Simulation summary

r2SCAN+rVV10 with HSE06 band edges run on Pm-3m ScF3(100) on Fm-3m PbS(100) finished: valence offset (film less substrate) = -5.27 eV, conduction offset (film less substrate) = 3.08 eV
r2SCAN+rVV10 with HSE06 band edges run on I41/amd TbAsO4(110) on 4H SiC(10-10) (remark: 4f levels left out) finished: valence offset (film less substrate) = -1.82 eV, conduction offset (film less substrate) = 1.04 eV
r2SCAN+rVV10 with HSE06 band edges run on P63/mmc GaS(0001) on F-43m BeSe(111)A finished: valence offset (film less substrate) = -1.36 eV, conduction offset (film less substrate) = -2.42 eV
r2SCAN+rVV10 with HSE06 band edges run on film of MgCl2(0001) on CuSbS2(001), coincidence cell 2 finished: valence offset (film less substrate) = -3.10 eV, conduction offset (film less substrate) = 2.26 eV
r2SCAN+rVV10 with HSE06 band edges run on R-3m BaGeF6(11-20) on F-43m AlAs(110) finished: valence offset (film less substrate) = -5.93 eV, conduction offset (film less substrate) = 0.641 eV
r2SCAN+rVV10 with HSE06 band edges run on film of BaF2(110) on KCl(100), coincidence cell 3 finished: valence offset (film less substrate) = -1.24 eV, conduction offset (film less substrate) = 1.00 eV
r2SCAN+rVV10 with HSE06 band edges run on P63/mmc Li3P(10-10) on P21/c Ba2TiO4(001) finished: valence offset (film less substrate) = 2.99 eV, conduction offset (film less substrate) = -1.49 eV
r2SCAN+rVV10 with HSE06 band edges run on film of Mg3Sb2(10-11) on hexagonal CdS(10-10) finished: valence offset (film less substrate) = 1.96 eV, conduction offset (film less substrate) = 0.288 eV
r2SCAN+rVV10 with HSE06 band edges run on film of GaAs(110) on RuSb2(110) finished: valence offset (film less substrate) = 0.260 eV, conduction offset (film less substrate) = 1.04 eV
r2SCAN+rVV10 with HSE06 band edges run on Pm-3m KTaO3(110) on P63mc InN(11-20) finished: valence offset (film less substrate) = -1.44 eV, conduction offset (film less substrate) = 1.30 eV
r2SCAN+rVV10 with HSE06 band edges run on film of NaCl(100) on GeSe(100) finished: valence offset (film less substrate) = -2.64 eV, conduction offset (film less substrate) = 2.71 eV
r2SCAN+rVV10 with HSE06 band edges run on film of ZnSnP2(110) on BaSe(100) finished: valence offset (film less substrate) = 0.817 eV, conduction offset (film less substrate) = -0.133 eV
r2SCAN+rVV10 with HSE06 band edges run on film of NaCl(100) on Ca2SnO4(010), coincidence cell 2 finished: valence offset (film less substrate) = -0.877 eV, conduction offset (film less substrate) = 1.33 eV
r2SCAN+rVV10 with HSE06 band edges run on Pmc21 AlGaN2(010) [wurtzite (10-10)] on I41/amd YVO4(110) finished: valence offset (film less substrate) = 2.34 eV, conduction offset (film less substrate) = 2.27 eV
r2SCAN+rVV10 with HSE06 band edges run on film of orthorhombic BaTiO3(010) on cubic ZnS(100) finished: valence offset (film less substrate) = -1.10 eV, conduction offset (film less substrate) = -0.986 eV
r2SCAN+rVV10 with HSE06 band edges run on film of NaCl(100) on CdSnAs2(100) finished: valence offset (film less substrate) = -2.58 eV, conduction offset (film less substrate) = 3.92 eV